| compound | functional | remark | transition-state enthalpy at 298 K (relative to the separated reactants, singlet path, step 2 of 2) [kJ/mol] |
|---|---|---|---|
| gas-phase ligand exchange between RhCl₃ and Al(N(CH₃)₂)3 to form Rh(N(CH₃)₂)Cl₂ and Al(N(CH₃)₂)2Cl | ωB97M-V//ωB97X-D3(BJ) | not checked against measurements; a ground state's spin is unsure; spin-contaminated | -141.9 |